Simulation summary

Calculations on Al2Ge2O7 (C2/c) with HSE yield a calculated band gap of 5.63 eV.

With r²SCAN+rVV10, we obtain for CsLa2CuSeS3 (Cmcm) an electrons per atom (filled shells, Cs 5p) of 6.0, a band centre from the valence band top (filled shells, Cs 5p) of -8.12 eV, an electrons per atom (filled shells, La 5d) of 1.8, an electrons per atom (filled shells, La 4f) of 0.2, a band centre from the valence band top (filled shells, La 4f) of -1.71 eV and an electrons per atom (filled shells, Cu 3d) of 9.7.

Calculations on MoPd6Pt2 (C2/m) with r²SCAN (remark: metallic, and in good metals electrons carry most of the heat) yield a bulk over shear modulus of 2.72, a longitudinal sound speed of 4.84 km/s, a transverse sound speed of 2.41 km/s, a mean sound speed of 2.70 km/s, a Debye temperature of 326 K and a minimum lattice thermal conductivity of 0.89 W/(m K).

With r²SCAN+rVV10, we obtain for simple cubic Bi (Pm-3m) an elastic constant (C11) of 135 GPa, an elastic constant (C12) of 13.6 GPa and an elastic constant (C44) of 7.8 GPa.